DFT results

r²SCAN+rVV10 run on Fe3Al5 [P4/mmm] finished: electronic DOS in a window of about ±0.2 eV centered on the Fermi energy = 0.536 states/eV per atom
r2SCAN run on NiAu2Zn2(001) [C2/m], 15.9 Å film finished: electronic DOS in a window of about ±0.2 eV centered on the Fermi energy = 0.412 states/eV per atom
r2SCAN run on ordered W0.5Mo0.5Ge(11-20) [P-6m2], 11.1 Å film finished: electronic DOS in a window of about ±0.2 eV centered on the Fermi energy = 0.383 states/eV per atom
PBEsol run on MoNi2, (001) film, about 8 Å thick ({0001} on the underlying hexagonal axes) finished: electronic DOS in a window of about ±0.2 eV centered on the Fermi energy = 0.938 states/eV per atom
PBEsol run on CaNiPN(100) [P4/nmm], 10.9 Å film finished: electronic DOS in a window of about ±0.2 eV centered on the Fermi energy = 0.371 states/eV per atom
WC run on BaGa2Ge2 [I4/mmm], (100) surface, 8.9 Å film finished: electronic DOS in a window of about ±0.2 eV centered on the Fermi energy = 0.394 states/eV per atom
PBEsol run on YRh2Zn2(100) [P4/mbm], 10.8 Å film finished: electronic DOS in a window of about ±0.2 eV centered on the Fermi energy = 0.484 states/eV per atom
r2SCAN run on YRh2Ga2 [P4/nmm] finished: electronic DOS in a window of about ±0.2 eV centered on the Fermi energy = 0.482 states/eV per atom
r2SCAN run on HfRuSi(010) [Pnma], 4.0 Å film finished: electronic DOS in a window of about ±0.2 eV centered on the Fermi energy = 0.952 states/eV per atom
r²SCAN+D3(BJ) run on Y3Pd2(100) [P4/mbm], 11.5 Å film finished: electronic DOS in a window of about ±0.2 eV centered on the Fermi energy = 0.932 states/eV per atom
PBEsol run on TaPt2Ni [Pmmn] finished: electronic DOS in a window of about ±0.2 eV centered on the Fermi energy = 0.502 states/eV per atom, isotropic shear modulus μ (Hill approximation) = 105.2 GPa, Young's modulus (Voigt–Reuss–Hill average) = 280.4 GPa, isotropic Poisson ratio (VRH) = 0.332, longitudinal sound velocity v_l (polycrystalline) = 4.781 km/s, aggregate shear-wave velocity V_S = 2.398 km/s
LDA run on Rb2TcCl2Br4 [I4/mmm], (101) surface, 11.7 Å film finished: electronic DOS in a window of about ±0.2 eV centered on the Fermi energy = 1.169 states/eV per atom